DFT results

Task: estimate the r2SCAN+rVV10 result for La₃Ni₄ in #63.
Answer: K0 81 GPa

Q: What does DFT-r2SCAN give for NiRhBe₂ in #225?
A: The mean atomic volume is 9.6 Å³/atom.